According to HSE06 hybrid DFT, Nb5Pd (space group Cmmm, No. 65) ((010) plane strained biaxially by +2%, remaining dimensions unchanged) has a density of states within about 0.2 eV of the Fermi level of 0.691 states/eV per atom, an energy relative to the unstrained cell of 16.80 meV/atom and a mean in-plane stress, positive in tension of 7.438 GPa.